Simulation summary

crystal	system	method	remark	shift in the average binding-energy separation (O 1s minus In 3d) with respect to crystalline In₂O₃ [eV]	change in the mean core-level separation Eb(O 1s) − Eb(Ga 2p) compared with the β-Ga₂O₃ crystal [eV]	shift in the average binding-energy separation (O 1s minus Zn 2p) with respect to crystalline ZnO [eV]
low-density amorphous InGaZnO₄ (5.24 g/cm³)	defect-free, melt-quenched sample 1	LAK ΔSCF on r²SCAN geometries	such values missed their lab check; a learned potential made the glass	0.09	-0.22	-0.34